Formula; Space group; Case; Theory; Remark; Result
Cr2Tl; I4/mmm; -3% biaxial strain in the (001) plane; PET-MAD-S 1.6 (machine-learned potential); without LO-TO splitting; highest phonon wavenumber at q = 0 (without LO–TO splitting) 229 cm⁻¹
tetragonal SnSF2; P4/mmm; -; AM05; -; "single-crystal elastic constant C13 -3.11 GPa; single-crystal elastic constant C33 140.3 GPa; single-crystal elastic constant C44 14.26 GPa; ν_H 0.267; isotropic aggregate V_P 4.979 km s⁻¹; transverse wave speed c_T in a polycrystalline solid 2.807 km s⁻¹"
Zn3SeTe2; Imm2; -; DFT (r2SCAN); doubtful: it includes the strain energy of another functional's geometry; enthalpy of formation -0.64 eV per atom
hexagonal GaInO3; -; uniaxial [0001] strain of +3%, laterally clamped; DFT (LDA); doubtful; direction-averaged hole mass m_h (harmonic mean) 1.706 m₀
rhombohedral SnHfO4; R-3m; under 7.5 GPa; DFT (PBEsol); -; average volume per atom 10.5 A^3/atom
trigonal GaIn3Te2S2; P3m1; -; r2SCAN+D3(BJ); -; computed min. direct gap 0.884 eV
Ti4Co7Ge6; Im-3m; +1% uniaxial strain along [111]; PET-MAD-S 1.6 (machine-learned potential); -; "strain energy 1.086 meV/atom; uniaxial stress (tension positive) 2.669 GPa"
MnSn2; I4/mcm; -; CHGNet 0.3.0 (machine-learned potential); without LO-TO splitting; highest phonon wavenumber at q = 0 (without LO–TO splitting) 161 cm⁻¹